| Compound | System | Method | Remark | Result |
|---|---|---|---|---|
| interstitial H near the Si(001)/Si2N2O interface | 2.7 Å into the Si from interface 1, bonded to 1 N at charge +1, bonded to 1 Si at charge -1, Fermi level at the VBM of Si, against H2 molecules | r²SCAN | one site in one model; not checked against measurements | formation energy (charge 0) 1.35 eV; formation energy (charge -1) 1.83 eV |
| SiH2I on Si-terminated NbSi2(10-12) with 6.5 Br atoms per nm² preadsorbed | in-plane cell area 1.53 nm² | optB88-vdW//rev-vdW-DF2 | the same calculation in rev-vdW-DF2 missed its lab check on clean surfaces; the surface itself rearranges; the layer rearranges into a higher form than its reference, and a lower one may exist | formation energy (against SiH4(g), HI(g) and H2(g)) -0.73 eV |
| CH2C(CH2)N* on NiSi(010) (Ni/Si termination, cell with b < a < c) | - | RPBE//rev-vdW-DF2 | the same calculation in rev-vdW-DF2 missed its lab check | formation energy (against CH4(g), NH3(g) and H2(g)) 3.61 eV |
| CH3C(CH3)NCHCHN adsorbate on NiAl(100), Al-terminated | - | rev-vdW-DF2 | this method missed its lab check | formation energy (against CH4(g), NH3(g) and H2(g)) 3.08 eV |
| substitutional N on an O site near the amorphous SiO2/amorphous InGaZnO4 interface | 3.0 Å into the amorphous InGaZnO4 from interface 1, at a site bonded to 1 Ga + 1 In + 2 Zn, Fermi level at the VBM of amorphous InGaZnO4, against N2 molecules and O2 molecules | HISS | one site in one model; not checked against measurements | formation energy (charge -1) 7.29 eV |
| CH2CH2CH2CH2CH2CH2CH2CH ring adsorbed on Ir(100) | - | rev-vdW-DF2 | this method missed its lab check | formation energy (against CH4(g) and H2(g)) 4.92 eV |
| CCHCHCHCCC(ads) on RuAl(110) with Al/Ru termination | - | rev-vdW-DF2 | this method missed its lab check | formation energy (against CH4(g) and H2(g)) 8.13 eV |
| O vacancy in the interfacial region of orthorhombic Hf0.5Zr0.5O2(100) on amorphous Al2O3 | 0.1 Å into the amorphous Al2O3 from interface 2, at a site bonded to 2 Al + 1 Hf + 1 Zr, Fermi level at the VBM of orthorhombic Hf0.5Zr0.5O2, against O2 molecules | HISS | one site in one model; not checked against measurements | formation energy (charge +1) 1.52 eV; formation energy (charge 0) 6.30 eV; formation energy (charge -1) 11.97 eV |
| O vacancy in the interfacial region of orthorhombic HfO2(100) on amorphous SiO2 | 1.8 Å into the orthorhombic HfO2 from interface 2, at a site bonded to 3 Hf, Fermi level at the VBM of orthorhombic HfO2, against O2 molecules | r²SCAN | one site in one model; not checked against measurements | formation energy (charge -2) 15.48 eV |
| CH3CHOH* on F-precovered Rh(111), 9.9 F nm⁻² | in-plane cell area 1.01 nm² | rev-vdW-DF2 | this method missed its lab check on clean surfaces; includes a transfer of charge that depends on the cell, and is probably overstated | formation energy (against CH4(g), H2O(g) and H2(g)) 0.04 eV |
| Ni(Me-amd) adsorbed on Al-terminated Ni2Al3(10-11) | Me-amd: N,N'-dimethylacetamidinate | r2SCAN+rVV10//rev-vdW-DF2 | the same calculation in rev-vdW-DF2 missed its lab check | formation energy (against Ni(s), CH4(g), NH3(g) and H2(g)) 2.63 eV |
| O interstitial near the a-Al2O3/β-Ga2O3(-201) interface | 0.7 Å into the β-Ga2O3 from interface 1, bonded to 3 Ga at charge +1, bonded to 3 Ga at charge -2, Fermi level at the VBM of β-Ga2O3, against O2 molecules | r²SCAN | one site in one model; the defect moves or rebonds away from this site; not checked against measurements | formation energy (charge +1) 1.34 eV; formation energy (charge 0) 1.87 eV |